We ran r²SCAN on HSE06 geometries on a complex of a Ti-for-Hf substitution and a Si-for-Hf substitution in polar orthorhombic hafnium(IV) oxide (Pca21, #29) (charge +1, spin 1/2, about C1 symmetry, nucleus: Hf with 7 O at 2.00 to 2.47 Å, 2.47 Å from the atom with the most spin) (remark: a lower, rearranged state exists; the electron may be partly the host's own; the isotropic part lacks core polarization) and found that its isotropic ¹⁷⁷Hf hyperfine coupling a is -5.08 MHz and its axial ¹⁷⁷Hf hyperfine coupling b (A∥ = a + 2b) is -0.08 MHz.